First-principles data

r2SCAN+rVV10 run on cubic Cd4TeSe3 in P-43m, interstitial B atom finished: E_b of one added B atom = -3.66 eV, volume change on inserting one B atom = 17.4 Å³, change in the cell's net magnetic moment due to a single boron interstitial = 0.99 μB
DFT-r2SCAN run on tetragonal La8Ge5Bi in I-4, interstitial B atom finished: E_b of one added B atom = -0.87 eV, volume change on inserting one B atom = 7.8 Å³, change in the cell's net magnetic moment due to a single boron interstitial = 0.00 μB
DFT-PBEsol run on monoclinic NiPdSi2 in P2_1/m, interstitial B atom finished: E_b of one added B atom = -1.40 eV, volume change on inserting one B atom = 7.3 Å³, change in the cell's net magnetic moment due to a single boron interstitial = 0.00 μB
DFT-r2SCAN run on hexagonal CaNbB4 in P6/mmm, native B interstitial finished: E_b of one added B atom = -3.54 eV, volume change on inserting one B atom = 8.2 Å³, change in the cell's net magnetic moment due to a single boron interstitial = 0.00 μB
DFT-r2SCAN run on tetragonal MnNi4 in I4/m, interstitial B atom finished: E_b of one added B atom = -0.39 eV, volume change on inserting one B atom = 8.0 Å³, change in the cell's net magnetic moment due to a single boron interstitial = -1.71 μB
DFT-r2SCAN run on orthorhombic NbRhP in Pnma, interstitial B atom finished: E_b of one added B atom = -1.82 eV, volume change on inserting one B atom = 8.8 Å³, change in the cell's net magnetic moment due to a single boron interstitial = 0.00 μB
DFT-r2SCAN run on rhombohedral HfMoC2 in R3m, interstitial B atom finished: E_b of one added B atom = -1.61 eV, volume change on inserting one B atom = 3.9 Å³, change in the cell's net magnetic moment due to a single boron interstitial = 0.00 μB
DFT-r2SCAN run on tetragonal Ca2PdIn8 in P4/mmm, interstitial B atom finished: E_b of one added B atom = -1.97 eV, volume change on inserting one B atom = 11.7 Å³, change in the cell's net magnetic moment due to a single boron interstitial = 0.00 μB
DFT-r2SCAN run on tetragonal YB4 in P4/mbm, native B interstitial finished: E_b of one added B atom = -2.47 eV, volume change on inserting one B atom = 5.1 Å³, change in the cell's net magnetic moment due to a single boron interstitial = 0.00 μB
DFT-r2SCAN run on orthorhombic In2AlN3 in Cmc2_1, interstitial B atom (remark: may include the filling of a band) finished: E_b of one added B atom = -3.22 eV
DFT-r2SCAN run on monoclinic Zr5O2N5 in C2/m, interstitial B atom finished: E_b of one added B atom = -0.98 eV, volume change on inserting one B atom = 2.9 Å³, change in the cell's net magnetic moment due to a single boron interstitial = 0.00 μB
DFT-r2SCAN run on orthorhombic Sc4SeS3 in Cmmm, interstitial B atom finished: E_b of one added B atom = -3.14 eV, volume change on inserting one B atom = 20.0 Å³, change in the cell's net magnetic moment due to a single boron interstitial = 0.00 μB